First-principles data

| compound | system | functional | remark | result |
|---|---|---|---|---|
| hydroxylated anatase TiO$_{2}$(001) bearing 4.7 terminal OH groups per nm² | etch step *Ti + *OH + HCl(g) + H2O(g) → *Ti-Cl + H2O(g) + H2O(g) (HCl turning OH into H2O, with H2O as the proton's relay), cell area 1.28 nm² | ωB97M-V//r²SCAN+rVV10 | not checked against measurements; a barrierless path may exist; a higher saddle may lie on the way; the saddle covers only a later part of the step | activation barrier (from the start of the path) 0.15 eV; transition-state energy (relative to the separated reactants) -0.74 eV; overall barrier (largest rise from any state to a later one, desorption included) 1.39 eV |
| OH-covered Cu$_{2}$O(100) (5.6 bridging OH per nm²), a model for native Cu oxide | reaction Mo(C6H6)2 → C12H11Mo* + H* (by C-H scission), supercell area of 1.43 nm² | HSE06-D3(BJ)//r²SCAN+rVV10 | r2SCAN+rVV10 missed its lab check on barriers; a lower path may exist | activation barrier (from the adsorbed state) 2.03 eV |
| amorphous Al$_{2}$O$_{3}$ surface with an OH density of 7.2 nm⁻² | reaction GeCl4 → GeCl3* + Cl*, supercell area of 1.11 nm² | optB88-vdW//r²SCAN+rVV10 | r2SCAN+rVV10 missed its lab check on barriers; a lower path may exist; includes a surface proton's move; one patch of a glass that a learned potential made; the saddle may be that of another motion; the slab has a lower form | activation barrier (from the adsorbed state) 0.89 eV |
| amorphous Si$_{3}$N$_{4}$ with surface densities of 4.3 NH$_{2}$ and 4.3 NH per nm² | reaction B2H6 → B2H6* (in which its B-H bond parts), supercell area of 1.16 nm² | optB88-vdW//r²SCAN+rVV10 | r2SCAN+rVV10 missed its lab check on barriers; its edge-sharing tetrahedra may be unusually reactive; one patch of a glass that a learned potential made; the slab has a lower form | activation barrier (from the adsorbed state) 0.11 eV; transition-state energy (relative to the separated reactants) -0.37 eV |
| AlN(11$\bar{2}$0) clean surface | reaction Ga (adatom) + Al (top layer) → Ga (top layer) + Al (adatom) (an adatom's exchange into the top layer), surface supercell of 1.07 nm² | HSE06-D3(BJ)//r²SCAN+rVV10 | not checked against measurements | activation barrier 2.88 eV; reverse barrier 1.10 eV |
| clean Ge(001)-(2×1) surface | reaction Si2H6(g) → Si2H5* + H* (dissociative adsorption; Si2H5 goes to the Ge atom and H to the Ga atom) at the two atoms of one dimer (bare Ge and bare Ga), surface supercell of 2.56 nm² | r²SCAN+rVV10 | this method missed its lab check on barriers | activation barrier (from the adsorbed state) 0.68 eV; transition-state energy (relative to the separated reactants) 0.12 eV; reverse barrier 1.31 eV; overall barrier (largest rise from any state to a later one) 0.68 eV |
| hydrogenated amorphous silicon nitride (SiN:H) with 20% H (modelled as Si44N62H26) | reaction Si-N + NH3 → Si-NH2 + H-N of one molecule with one Si-N bond, at one 1.79 Å bond picked for a low transition state and for a low product, with the attacked Si bonded to 1 H and 3 N, and the leaving N to 1 H and 2 Si at angles of 109° and 136° to the bond | r²SCAN on r²SCAN+rVV10 geometries | barely checked against measurements; the glass is a bond-switching model; probably about 0.2 eV too low, to judge by coupled cluster on molecules | activation barrier (from the molecule's lowest state beside the bond) 0.65 eV |
| otherwise H-saturated Si(110) | reaction Ge2H6(g) → GeH3* + GeH3* (dissociative adsorption; GeH3 goes to the Si atom and GeH3 to the Ge atom) at two bonded surface atoms (bare Si and bare Ge), surface supercell of 1.25 nm² | r²SCAN+rVV10 | this method missed its lab check on barriers | activation barrier (from the adsorbed state) 0.54 eV; transition-state energy (relative to the separated reactants) 0.01 eV; overall barrier (largest rise from any state to a later one) 0.54 eV |
| CH$_{3}$-Si(111) (every atop Si site bearing one CH$_{3}$) | etch step (*Si)3Si(CH3) + H2O(g) → (*Si)2Si(CH3)(OH) + *SiH (H2O breaking the Si-Si back bond), in-plane cell area of 1.15 nm² | RPBE//r²SCAN+rVV10 | r2SCAN+rVV10 missed its lab check on barriers | activation barrier (from the adsorbed state) 3.31 eV; transition-state energy (relative to the separated reactants) 3.34 eV; reverse barrier 1.76 eV; overall barrier (largest rise from any state to a later one) 3.34 eV |
| otherwise H-covered 4H-SiC(000-1) with bilayer steps | reaction SiCl2(g) → SiCl2* (addition to dangling bonds; one Si atom bonds to the bare site) at a bare Si atom at a step's edge, a neighbouring Si bears H, 2.62 nm² cell | r²SCAN+rVV10 | this method missed its lab check on barriers; no saddle was found | activation barrier (from the start of the path) 0.00 eV |
| hydroxylated α-cristobalite SiO$_{2}$(101) with 4.9 single silanols per nm² | etch step (*O)3SiF + HCl(g) → (*O)2SiClF + *OH (HCl breaking the Si-O back bond), cell area 1.63 nm² | HSE06-D3(BJ)//r²SCAN+rVV10 | r2SCAN+rVV10 missed its lab check on barriers | activation barrier (from the adsorbed state) 1.58 eV; transition-state energy (relative to the separated reactants) 1.09 eV; reverse barrier 0.28 eV |
| a-MoO$_{3}$ with 4.1 OH/nm² (Mo native oxide model) | reaction MoOCl4 → MoOCl3* + Cl*, supercell area of 1.46 nm² | ωB97M-V//r²SCAN+rVV10 | r2SCAN+rVV10 missed its lab check on barriers; from a constrained structure, not a true saddle; one patch of a glass that a learned potential made | activation barrier (from the adsorbed state) 0.70 eV; transition-state energy (relative to the separated reactants) -0.17 eV |
| clean Rh(111) | reaction WCl5 → WCl4* + Cl* (dissociative adsorption), surface supercell of 0.99 nm² | rev-vdW-DF2//r²SCAN+rVV10 | r2SCAN+rVV10 missed its lab check on barriers; its electronic state is in doubt; r2SCAN+rVV10's magnetism here may be an artefact | activation barrier (from the adsorbed state) 0.11 eV; transition-state energy (relative to the separated reactants) -3.82 eV; reverse barrier 0.40 eV |
| chlorinated monoclinic HfO$_{2}$($\bar{1}$11) bearing 2.3 terminal Cl nm⁻² and 6.9 bridging Cl nm⁻² | etch step *HfCl3 + HF(g) → *HfCl3-F + H (on 1 O) (HF splitting its H-F bond), cell area 1.31 nm² | ωB97M-V//r²SCAN+rVV10 | not checked against measurements; includes the strain of a crowded layer | activation barrier (from the adsorbed state) 1.16 eV; transition-state energy (relative to the separated reactants) 0.82 eV; reverse barrier 0.39 eV |
| vitreous Na$_{2}$Si$_{2}$O$_{5}$ | reaction Si-O + H2O → Si-OH + H-O of one molecule with one Si-O bond, at the bond with the lowest TS energy found | rev-vdW-DF2 on r²SCAN+rVV10 geometries | barely checked against measurements; a learned potential made the glass; probably about 0.2 eV too low, to judge by coupled cluster on molecules; the search is unsure in glasses with a metal; the attacked bond doesn't fully break; includes the molecule's move from another atom, where it may react more easily | activation barrier (from the molecule's lowest state beside the bond) 0.66 eV |
| amorphous ZrSiO4 | reaction Zr-O + H2O → Zr-OH + H-O of one molecule with one Zr-O bond, at one 1.99 Å bond picked as typical, with the attacked Zr bonded to 8 O, and the leaving O to 1 Si and 1 Zr at an angle of 160° to the bond | PBE0-D3(BJ) on r²SCAN+rVV10 geometries | barely checked against measurements; a learned potential made the glass; other bonds change too; probably about 0.2 eV too low, to judge by coupled cluster on molecules; the search is unsure in glasses with a metal; includes the molecule's move from another atom, where it may react more easily; the attacked bond doesn't fully break; a higher saddle may lie on the way | activation barrier (from the molecule's lowest state beside the bond) 2.53 eV |
| AlN(0001) with 3/4 ML NH$_{2}$ and 1/4 ML NH$_{3}$ on the top-layer Al atoms | reaction N-H* + RuO4 → N-RuO3(OH)*, supercell area of 1.00 nm² | optB88-vdW//r²SCAN+rVV10 | r2SCAN+rVV10 missed its lab check on barriers; the polar slab has an unscreened field | activation barrier (from the adsorbed state) 2.15 eV; transition-state energy (relative to the separated reactants) 1.61 eV |
| H-covered Ge(001)-2×1, with one B atom as the first atom's partner in its dimer | reaction H* + H* → H2(g) (recombinative desorption) at neighbouring atoms of two dimers in one row (Ge-H and Ge-H), no H on B, 2.56 nm² cell | HSE06-D3(BJ)//r²SCAN+rVV10 | r2SCAN+rVV10 missed its lab check on barriers | activation barrier 1.71 eV; reverse barrier (from the adsorbed products) 0.22 eV |
| clean Si(001)-(2×1) surface | reaction SiH4(g) → SiH3* + H* (dissociative adsorption; SiH3 goes to the P atom and H to the Si atom) at the two atoms of one dimer (bare Si and bare P), surface supercell of 2.36 nm² | r²SCAN+rVV10 | this method missed its lab check on barriers | activation barrier (from the adsorbed state) 0.24 eV; transition-state energy (relative to the separated reactants) 0.15 eV; reverse barrier 1.70 eV; overall barrier (largest rise from any state to a later one) 0.24 eV |
| otherwise H-covered Si(001)-2×1, with one As atom just under the site | reaction Cl* + H* → HCl(g) (recombinative desorption) at neighbouring atoms of two dimers in one row (Si-Cl and Si-H), 2.36 nm² cell | HSE06-D3(BJ)//r²SCAN+rVV10 | r2SCAN+rVV10 missed its lab check on barriers; its electronic state is in doubt | activation barrier 1.95 eV; overall barrier (largest rise from any state to a later one, desorption included) 2.08 eV |
| clean GaAs(110) | reaction Al (adatom) + Ga (top layer) → Al (top layer) + Ga (adatom) (an adatom's exchange into the top layer), 1.35 nm² cell | HSE06-D3(BJ)//r²SCAN+rVV10 | not checked against measurements | activation barrier 0.90 eV; reverse barrier (from an intermediate) 1.53 eV |
| otherwise clean Ge(001)-(2×1) surface | reaction H* + Cl* → HCl(g) (recombinative desorption) at the two atoms of one dimer (Ge-H and Sn-Cl), surface supercell of 2.56 nm² | RPBE//r²SCAN+rVV10 | r2SCAN+rVV10 missed its lab check on barriers; the reference surface relaxed to a lower form | activation barrier 1.41 eV; reverse barrier (from the adsorbed products) 0.16 eV; overall barrier (largest rise from any state to a later one, desorption included) 1.41 eV |
| O-terminated TiN(111) with 1 ML O on the sites of the next N layer and H on 1/3 of the O atoms | reaction O-H* + MoF6 → O-MoF5* + HF, supercell area of 0.93 nm² | RPBE//r²SCAN+rVV10 | r2SCAN+rVV10 missed its lab check on barriers; includes a rearrangement of the surface | activation barrier (from the adsorbed state) 1.77 eV |
| α-AlF$_{3}$(11$\bar{2}$0) surface | ligand transfer F* + Sn(acac)2 → acac* + SnF(acac), which hands acac to a top Al atom (originally bonded to 5 F), cell area 1.39 nm² | r²SCAN+rVV10 | this method missed its lab check on barriers; a higher saddle may lie on the way; a lower path may exist; the saddle may be that of another motion | activation barrier (from the adsorbed state) 1.17 eV; transition-state energy (relative to the separated reactants) -1.41 eV; reverse barrier (from an intermediate) 1.19 eV |